Computed values

* AgZn3Al3 (P63/m): DFT-r2SCAN colour parameter L* 95, a* (CIELAB colour) 0.00, CIELAB yellow-blue coordinate b* 0.00, CIELAB chroma C* 0.00
* HfZrCN (R3m): DFT-r2SCAN average volume per atom 12.3 Å³/atom